At the LAK on r2SCAN geometries level, an In atom (bonded to 6 O at 2.12 to 2.49 Å) in amorphous InGaZnO4 quenched at 3 K/ps (undefected host, quenched structure no. 1) (remark: such values missed their lab check, which had only other elements; a learned potential made the glass) shows a C_Q(¹¹⁵In) of -191 MHz.